Within ωB97X-D3(BJ), gaseous Ni(NH3)⁺ (doublet, cation of: amminenickel) is found to have a distance between Ni and N of 1.995 Å.

gaseous Ni(NH2)⁻ (triplet, anion of: amidonickel) was studied in ωB97X-D3(BJ) (remark: a ground state's spin is unsure), where its distance between Ni and N equals 1.863 Å.